Computed values

When a Ga atom (bonded to 4 O; 3.93 Å from the defect) at an O vacancy holding one H (charge -1; as H on metal; the missing O was bonded to 3 In and 1 Ga; nearest metals Zn at 1.4 Å, In at 1.8 Å, In at 2.3 Å, Ga at 3.0 Å and Ga at 3.5 Å) in a-InGaZnO4 at a low density of 5.53 g/cm³ is calculated with DFT (r2SCAN) (remark: not checked against measurements; a learned potential made the glass; metals trap two of the electrons, and in HSE06 such forms are almost never as stable as charge +1; includes a lasting rearrangement of the glass; without the cell's charged background, about 0.2 eV higher per unit of positive charge; with the core hole its sign may differ), the initial-state contribution to the Ga 1s binding energy shift from the average over Ga atoms in the defect-free film is -0.03 eV and the initial-state chemical shift of the Ga 1s XPS binding energy from the same atom's defect-free value is -0.34 eV.